DFT results

Formula & Case & Theory & Remark & Result \\
\hline
clean Mo(110) surface & C atom (in C2H5; bonded to 2 H and C, and to 3 Mo of the surface) of reacted AlEt3 (split into C4H10Al (on Mo) and C2H5 (on Mo)), coverage 0.89 per nm² & PBEsol ΔSCF on r²SCAN+rVV10 geometries & not checked against measurements; other products may be lower & core-level C 1s binding-energy shift (relative to C bonded to 2 H, C and Al in gaseous AlEt3, after adding the adsorbate-free surface's work function) 0.12 eV \\
NH$_{2}$- and NH-covered beta-phase Si$_{3}$N$_{4}$(0001) (6.0 and 6.0 per nm², respectively) & C atom (in C5MoO5; bonded to O and Mo; C-O 1.15 Å, C-Mo 1.97 Å) of the adsorbed product of the step Mo(CO)6 → Mo(CO)5* + CO, coverage 0.67 per nm² & r²SCAN ΔSCF on r²SCAN+rVV10 geometries & not checked against measurements; the product may have lower forms & core-level C 1s binding-energy shift (relative to C bonded to O and Mo in gaseous hexacarbonylmolybdenum) -3.01 eV; initial-state part of the C 1s shift (relative to C bonded to O and Mo in gaseous hexacarbonylmolybdenum) -2.05 eV; final-state (screening) part of the C 1s shift (relative to C bonded to O and Mo in gaseous hexacarbonylmolybdenum) -0.96 eV \\
α-cristobalite SiO2(101) with 4.9 single silanols per nm² & C atom (in CH3Cl3Mo; bonded to 3 H and Mo) of the adsorbed product of the step O-MoCl4* + AlMe3 → O-MoMeCl3* + AlMe2Cl (earlier: MoCl5 binds at O-H and loses Cl as HCl), coverage 0.61 per nm² & HSE06 ΔSCF on r²SCAN+rVV10 geometries & not checked against measurements; the product may have lower forms & C 1s BE shift from the vapor-phase AlMe3 value for C with bonds to 3 H and Al 0.72 eV \\
amorphous Al$_{2}$O$_{3}$ surface at a coverage of 7.2 OH per nm² & C atom (in a molecule with no bond to the surface; bonded to H and 2 C; one of 2 alike) of intact adsorbed thiophene, coverage 0.90 per nm² & HSE06 ΔSCF on r²SCAN+rVV10 geometries & not checked against measurements; one small patch, and a learned potential made the glass; the surface is metastable, as it has a lower form; a bond of the surface opens & core-level C 1s binding-energy shift (relative to C bonded to H and 2 C in gaseous thiophene) -0.84 eV \\
clean (001) face of HfO$_{2}$ in the monoclinic phase & C atom (in C2H6Al; bonded to 3 H and Al, and to Hf of the surface) of reacted AlMe3 (split into C2H6Al (on Hf and O) and CH3 (on Hf)), coverage 0.95 per nm² & r²SCAN ΔSCF on r²SCAN+rVV10 geometries & not checked against measurements; the surface is metastable, as it has a lower form; other products may be lower & C 1s BE shift from the vapor-phase AlMe3 value for C with bonds to 3 H and Al -0.38 eV; initial-state component of the C 1s chemical shift with respect to C with one Al and 3 H neighbours in trimethylaluminium vapour 1.02 eV; final-state (screening) part of the C 1s shift (relative to C bonded to 3 H and Al in gaseous AlMe3) -1.40 eV \\
clean (100) surface of silicon with p(2×2) ordering of buckled dimers & C atom (in C2F3O2; bonded to 2 O and C, and to Si of the surface) of reacted CF3COOH (split into C2F3O2 (on Si) and H (on Si)), coverage 0.85 per nm² & r²SCAN ΔSCF on r²SCAN+rVV10 geometries & not checked against measurements; other products may be lower & C 1s XPS chemical shift referenced to the C atom bonded to C and 2 O in the free CF$_{3}$COOH molecule -4.31 eV; ΔBE_initial-state(C 1s) vs. C bonded to 2 O and C in CF$_{3}$COOH(g) -0.78 eV; relaxation contribution to the C 1s chemical shift, referenced to carbon bonded to 2 O and one C in the free CF$_{3}$COOH molecule -3.53 eV \\
bare Rh(111) & C atom (in C2H5Ga; bonded to 2 H, C and Ga) of reacted GaEt3 (split into C2H5Ga (on Rh) and 2 × C2H5 (on Rh)), coverage 1.01 per nm² & RPBE ΔSCF on r²SCAN+rVV10 geometries & not checked against measurements; other products may be lower & core-level C 1s binding-energy shift (relative to C bonded to 2 H, C and Ga in gaseous GaEt3, after adding the adsorbate-free surface's work function) -0.51 eV \\
Ir(111), with a quarter layer of O in fcc hollows (2×2) & C atom (bonded to 3 H and Si; one of 3 alike) of intact adsorbed SiHMe3, coverage 0.98 per nm² & r²SCAN ΔSCF on r²SCAN+rVV10 geometries & not checked against measurements; at best metastable, as a reacted form is lower & core-level C 1s binding-energy shift (relative to C bonded to 3 H and Si in gaseous SiHMe3, after adding the adsorbate-free surface's work function) -0.41 eV; initial-state part of the C 1s shift (relative to C bonded to 3 H and Si in gaseous SiHMe3, after adding the adsorbate-free surface's work function) 1.42 eV; final-state (screening) part of the C 1s shift (relative to C bonded to 3 H and Si in gaseous SiHMe3, after adding the adsorbate-free surface's work function) -1.83 eV \\
Si$_{0.5}$Ge$_{0.5}$(100)-(2×1):H with one H per dimer atom & C atom (in C2H6N; bonded to 3 H and N; one of 2 alike) of reacted Sn(NMe2)4 (split into C6H18N3Sn (on Ge) and C2H6N (on Si)), coverage 0.82 per nm² & r²SCAN ΔSCF on r²SCAN+rVV10 geometries & not checked against measurements; one random arrangement of the alloy; other products may be lower & C 1s binding energy shift with respect to C bound to 3 H and one N in gas-phase TDMASn -1.17 eV; C 1s XPS binding energy shift due to initial-state effects, relative to C attached to 3 H and N in tetrakis(dimethylamino)tin (TDMASn) vapor 0.42 eV; final-state (screening) part of the C 1s shift (relative to C bonded to 3 H and N in gaseous Sn(NMe2)4) -1.59 eV \\
bare CoSi2(111), ending in a Si-Co-Si trilayer & C atom (bonded to O and 2 C) of intact adsorbed acetylacetone (enol), coverage 0.91 per nm² & r²SCAN ΔSCF on r²SCAN+rVV10 geometries & not checked against measurements & core-level C 1s binding-energy shift (relative to C bonded to O and 2 C in gaseous Hacac, 1.31, 1.38 and 1.49 Å from its heavy neighbours, after adding the adsorbate-free surface's work function) -1.81 eV; initial-state part of the C 1s shift (relative to C bonded to O and 2 C in gaseous Hacac, 1.31, 1.38 and 1.49 Å from its heavy neighbours, after adding the adsorbate-free surface's work function) 2.01 eV; final-state (screening) part of the C 1s shift (relative to C bonded to O and 2 C in gaseous Hacac, 1.31, 1.38 and 1.49 Å from its heavy neighbours, after adding the adsorbate-free surface's work function) -3.82 eV \\
bare a-InGaZnO$_{4}$ surface & C atom (bonded to 3 H and C; C-C 1.53 Å; 0.6 Å above the adsorbate-free surface's top heavy atom) of intact adsorbed GaEt3, coverage 0.86 per nm² & PBEsol ΔSCF on r²SCAN+rVV10 geometries & not checked against measurements; one small patch, and a learned potential made the glass; partly dissociated, with a bond stretched by over 18%; at best metastable, as a reacted form is lower & C 1s core-level shift (CLS) referenced to the C atom with 3 H and one C as neighbors in an isolated GaEt3 molecule -0.42 eV \\
Ge(100)-(2×1) with every dimer capped by one SH and one H, the SH groups aligned on one side of the row & C atom (in C3H9Si; bonded to 3 H and Si; one of 3 alike) of the adsorbed product of the step S-H* + SiMe3(NMe2) → S-SiMe3* + HNMe2, coverage 0.78 per nm² & r²SCAN ΔSCF on r²SCAN+rVV10 geometries & not checked against measurements; the product may have lower forms & C 1s core-level shift (CLS) from the C site with 3 H and one Si as nearest neighbors in an isolated DMATMS molecule -0.78 eV; initial-state C 1s binding-energy shift vs. C bound to 3 H and Si in gas-phase (dimethylamino)trimethylsilane (DMATMS) 0.74 eV; final-state term of ΔE$_{B}$(C 1s) relative to C bonded to 3 H and Si in gaseous (CH3)3SiN(CH3)2 -1.52 eV \\
Ru(0001) slab with an ordered (2×2) overlayer of O adatoms in threefold hcp positions (¼ monolayer) & C atom (in C9H9O3Ru; bonded to O and Ru, and to 3 Ru of the surface; one of 2 alike) of the adsorbed product of the step Ru(dmbd)(CO)3 → C9H9O3Ru* + H* (Ru(dmbd)(CO)3 dissociates at a C-H bond of one of the diene's methyls; dmbd = 2,3-dimethylbutadiene), coverage 0.99 per nm² & PBEsol ΔSCF on r²SCAN+rVV10 geometries & not checked against measurements; the product may have lower forms & C 1s core-level shift (work function of the adsorbate-free surface added) with respect to C bound to O and Ru in gaseous Ru(dmbd)(CO)$_{3}$ -2.00 eV \\
clean MgO(100) & C atom (bonded to 3 H and N; one of 8 alike) of intact adsorbed Hf(NMe2)4, coverage 0.71 per nm² & PBEsol ΔSCF on r²SCAN+rVV10 geometries & not checked against measurements & C 1s CLS vs. the C site with one N and 3 H as bonded neighbours in gas-phase TDMAHf -0.85 eV \\
clean W(110) surface & C atom (in C8H23N4Ti; bonded to 3 H and N; one of 6 alike) of reacted Ti(NMe2)4 (split into C8H23N4Ti (on W) and H (on W)), coverage 0.88 per nm² & RPBE ΔSCF on r²SCAN+rVV10 geometries & not checked against measurements; other products may be lower; the hole is probably overscreened in this small cell; a charge-transfer final state, so the main line may lie higher & C 1s BE shift vs. C bonded to 3 H and N in Ti(NMe2)4(g) (adsorbate-free surface WF added) 0.36 eV \\
clean NiAl(110) & C atom (bonded to 3 H and O; one of 4 alike) of intact adsorbed Ti(OMe)4, coverage 1.08 per nm² & RPBE ΔSCF on r²SCAN+rVV10 geometries & not checked against measurements & core-level C 1s binding-energy shift (relative to C bonded to 3 H and O in gaseous Ti(OMe)4, after adding the adsorbate-free surface's work function) -0.88 eV \\
clean AlN(10-10) & C atom (bonded to H and 2 C, and to Al of the surface) of intact adsorbed MgCp2, coverage 1.08 per nm² & r²SCAN ΔSCF on r²SCAN+rVV10 geometries & not checked against measurements; partly dissociated, with a bond stretched by over 18% & C 1s CLS (zero at C attached to H, 2 C and Mg in gas-phase Mg(Cp)2) -0.33 eV; initial-state part of the C 1s shift (relative to C bonded to H, 2 C and Mg in gaseous MgCp2) 1.19 eV; final-state (screening) part of the C 1s shift (relative to C bonded to H, 2 C and Mg in gaseous MgCp2) -1.52 eV \\
clean Cu(111) surface & C atom (bonded to N and 2 C; C-N 1.36 Å, C-C 1.39 to 1.41 Å) of intact adsorbed benzotriazole, coverage 1.14 per nm² & r²SCAN ΔSCF on r²SCAN+rVV10 geometries & not checked against measurements & core-level C 1s binding-energy shift (relative to C bonded to N and 2 C in gaseous benzotriazole, 1.36, 1.39 and 1.41 Å from its heavy neighbours, after adding the adsorbate-free surface's work function) -0.67 eV; initial-state part of the C 1s shift (relative to C bonded to N and 2 C in gaseous benzotriazole, 1.36, 1.39 and 1.41 Å from its heavy neighbours, after adding the adsorbate-free surface's work function) 1.79 eV; final-state (screening) part of the C 1s shift (relative to C bonded to N and 2 C in gaseous benzotriazole, 1.36, 1.39 and 1.41 Å from its heavy neighbours, after adding the adsorbate-free surface's work function) -2.46 eV \\
clean TiN(100) & C atom (in C3H9Si; bonded to 3 H and Si; one of 3 alike) of the adsorbed product of the step SiMe3(NMe2) → SiMe3* + NMe2*, coverage 0.86 per nm² & RPBE ΔSCF on r²SCAN+rVV10 geometries & not checked against measurements; the product may have lower forms; the hole is probably overscreened in this small cell & C 1s core-electron binding energy shift (ΔCEBE) from C with 3 H and one Si as bonded neighbours in an isolated DMATMS molecule, adsorbate-free work function added -1.77 eV \\
hydroxyl-terminated beta-Ga$_{2}$O$_{3}$ (010) surface carrying 5.8 OH/nm² at terminal sites and 5.8 OH/nm² at bridging sites & C atom (in C6H6N; bonded to N and 2 C) of the adsorbed product of the step OH* + aniline → NHPh* + H2O, coverage 0.73 per nm² & HSE06 ΔSCF on r²SCAN+rVV10 geometries & not checked against measurements; the product may have lower forms & C 1s core-level shift relative to C bonded to N and 2 C in gas-phase aniline -1.27 eV \\
SiO$_{2}$/4H-SiC(11-20) system with nitrogen incorporation & C atom (bonded to 1 H at 1.08 Å and 3 Si at 1.85 to 1.89 Å; bonded to the added H; 2.2 Å into the 4H-SiC from the interface) at a Si vacancy with added 4 H (charge 0; 1.9 Å into the 4H-SiC from the interface) in a stack & PBEsol ΔSCF on HSE06 geometries & atoms' shifts narrowly missed their lab check; one small model of the interface & E$_{B}$(C 1s, with defect) − E$_{B}$(C 1s, same atom without defect) -0.07 eV; C 1s chemical shift due to initial-state effects, relative to the same atom in the defect-free system -0.32 eV; final-state relaxation contribution to the C 1s BE shift vs. the same atom with no defect 0.25 eV \\
clean (001) face of TiSi$_{2}$ in the C54 structure & C atom (bonded to H, 2 C and Ru, and to Ti of the surface; C-C 1.44 Å, C-Ru 2.22 Å, C-surface Ti 2.52 Å) of intact adsorbed RuCp2, coverage 0.64 per nm² & r²SCAN ΔSCF on r²SCAN+rVV10 geometries & not checked against measurements; the thin slab distorts; the surface is metastable, as it has a lower form; partly dissociated, with a bond stretched by over 18% & C 1s core-level shift relative to C bonded to H, 2 C and Ru in gas-phase RuCp2 (adsorbate-free surface's work function added) -1.17 eV; initial-state part of the C 1s shift (relative to C bonded to H, 2 C and Ru in gaseous RuCp2, after adding the adsorbate-free surface's work function) 1.12 eV; final-state (screening) part of the C 1s shift (relative to C bonded to H, 2 C and Ru in gaseous RuCp2, after adding the adsorbate-free surface's work function) -2.29 eV \\